Ca4In2O (I4_1/amd, tetragonal), neutral V_Ca, Ca-rich regime
functional: r2SCAN+rVV10
formation energy: 0.8 eV

LaSbS3 (P2_1/c, monoclinic), neutral V_Sb, Sb-rich regime
functional: r2SCAN+rVV10
formation energy: 1.9 eV

beta-Cu2V2O7, neutral Vac_O, O-rich regime
functional: r2SCAN
formation energy: 2.3 eV

Fe2Mo3O12 (Pbcn), neutral Mo vacancy, Mo-rich
functional: r2SCAN+U
formation energy: 10.1 eV